First-principles data

- tetragonal K₄CaUSi₄O₁₄ in No. 118: HSE theoretical direct band gap 4.12 eV, theoretical band-gap energy (incl. SOC) 4.01 eV, theoretical lowest direct bandgap including spin-orbit interaction 4.01 eV
- tetragonal FeNi₆Ag in No. 123: r²SCAN imaginary dielectric function ε_2 (interband only) at 3 eV 10, imaginary dielectric function ε_2 (interband only) at 5 eV 5.0
- tetragonal Y₅Rh₄Sn in No. 123: r²SCAN resistivity × MFP, worst axis 28.1 ×10⁻¹⁶ Ω m²
- CrAu14Ge in Amm2: r²SCAN formation energy from the elements 0.0 eV atom⁻¹
- hexagonal Ni₃Al₉Si in No. 194: r²SCAN σ_abs/V for a small spherical nanoparticle in water at λ = 400–700 nm 9.4 μm²/μm³, σ_abs/V for a small spherical nanoparticle in water at λ = 700–1350 nm 2.5 μm²/μm³
- monoclinic CuTcI₆ in No. 12: r2SCAN+rVV10 magnitude of the Cu spin magnetic moment with spin-orbit coupling 0.31 μB, magnitude of the Tc spin magnetic moment with spin-orbit coupling 2.15 μB
- monoclinic C₂H₃Cd₂N₃O₅S in No. 15: r2SCAN+rVV10 Cd 4d electron count per atom (filled states) 10, DOS-weighted average of E − E_VBM over occupied Cd 4d states -5.92 eV, C 2p electron count per atom (filled states) 2.5, DOS-weighted average of E − E_VBM over occupied C 2p states -4.81 eV, O 2p electron count per atom (filled states) 5.0, DOS-weighted average of E − E_VBM over occupied O 2p states -2.99 eV
- Ba2AgSn3 in Fmmm: r²SCAN σ_abs/V for a small spherical nanoparticle in water at λ = 400–700 nm 14 μm²/μm³, σ_abs/V for a small spherical nanoparticle in water at λ = 700–1350 nm 4.7 μm²/μm³
- RbTlSe4 in Cm: r2SCAN+rVV10 Fermi-level density of states g(E_F) in the presence of SOC 0.08 per eV per atom
- hexagonal ScNi₃Al₂ in No. 191: r²SCAN Drude plasma energy ħΩ_p 5.29 eV, RMS Fermi velocity 5.72 ×10⁵ m/s, resistivity–mean free path product (ρλ) 10.6 ×10⁻¹⁶ Ω m², lowest plasma frequency ω_p 3.57 eV, largest principal plasma frequency 7.65 eV, ρλ product along the best axis 5.58 ×10⁻¹⁶ Ω m²
- tetragonal CsK₂ReO₄ in No. 82: HSE theoretical band gap 3.4 eV
- Pt6In2B in Fm-3m: r²SCAN theoretical band gap 0.0 eV
- monoclinic Cu₂Au₃Zn₂ in No. 12: r²SCAN density of states at the Fermi level 0.28 per eV per atom
- triclinic Ba₄CuIr₂O₉ in No. 1: HSE theoretical band gap 1.5 eV
- VIrP in Pnma: HSE theoretical band gap 0.6 eV
- monoclinic Na₂PbPuS₄ in No. 10: r²SCAN electric field gradient V_zz at Pb 3.47 ×10²¹ V/m², asymmetry parameter of the electric field gradient at Pb 0.22